Calculated properties

Q: What does r2SCAN give for an In atom (bonded to 6 O at 2.08 to 2.33 Å) in amorphous InGaZnO4 generated with a cooling rate of 3 K/ps (defect-free, quenched sample 3) (remark: such values missed their lab check, which had only other elements; a learned potential made the glass)?
A: The quadrupole coupling C_Q of ¹¹⁵In is 153 MHz and the field-gradient asymmetry η is 0.67.